Calculated properties

compound & space group & case & functional & result \\
\hline
La2PdZnAs2O2 & P-4m2 & +2.4% biaxial strain in the (110) plane & GGA-PBEsol & near-Fermi-level density of states (DOS, window half-width ≈ 0.2 eV) 0.455 states/eV per atom; E(ε) − E(0) 8.357 meV per atom; half-trace of the in-plane stress tensor (compression negative) 3.026 GPa \\
RbBrF & I4/mmm & - & GGA-PBEsol & θ_D from elastic constants 166.4 K \\
LaCd & Cmcm & - & MACE-MPA-0 (machine-learned potential) & heat of formation -0.29 eV atom⁻¹ \\
CsH2I & Pmmn & - & r2SCAN+D3(BJ) & heat of formation -0.98 eV atom⁻¹ \\